We ran r2SCAN meta-GGA on Sc3Au2Al4 [C2/m] and found that its colour CIELAB (L*) is 75, its colour CIELAB (a*) is 1, its colour CIELAB (b*) is 8 and its colour CIELAB (C*) is 8.
We ran r2SCAN meta-GGA on Ta₂BaAs₂ [I4/mmm] and found that its colour CIELAB (L*) is 66, its colour CIELAB (a*) is 4, its colour CIELAB (b*) is -4 and its colour CIELAB (C*) is 6.